Computed values

compound; space group; theory; remark; formation energy from the elements [eV per atom]
Ba₄AsBr₂Cl₃; Imm2; DFT-HSE06; -; -2.33
PtSn₂Zr₂S₁₀; P3̄m1; LAK; doubtful: it includes the strain energy of another functional's geometry; -1.02